First-principles data

[r2SCAN+rVV10] H-terminated Si₀.₅Ge₀.₅(100)-(2×1) with one H per dimer atom, etch step (*Si)GeH3 + H(g) → *Si• + GeH4(g) (H• breaking the last Ge-Si back bond, from the Ge side; once the site has reacted with 2 H2), initial Ge coordination: H at 1.53, H at 1.53, H at 1.54, Si at 2.40 Å, bond broken: 2.40 Å, lateral cell area 1.22 nm² (remark: one random arrangement of the alloy): zero-point correction to the adsorption energy before reaction = 0.02 eV
[r2SCAN+rVV10] clean GaP(110), etch step *Ga + *PH2 + HBr(g) → *Ga-Br + PH3(g) (HBr turning PH2 into PH3; once the site has reacted with 2 HBr), A = 1.25 nm² per surface cell: zero-point correction to the adsorption energy before reaction = 0.03 eV, zero-point correction to the reaction energy (from the separated reactants to the separated products) = 0.00 eV
[r2SCAN+rVV10] α-AlF₃(011̄2) at its fivefold-coordinated site, ligand transfer F* + NbCl5 → Cl* + NbFCl4, which hands Cl to a top Al atom (originally bonded to 5 F), A = 1.92 nm² per surface cell: zero-point correction to the adsorption energy before reaction = 0.03 eV
[r2SCAN+rVV10] clean TiN(100), reaction GaEt3 → GaEt2* + Et* (dissociative adsorption), lateral cell area of 1.16 nm²: zero-point correction to the adsorption energy before reaction = 0.02 eV, zero-point correction to the reaction energy (from the separated reactants to the product) = -0.03 eV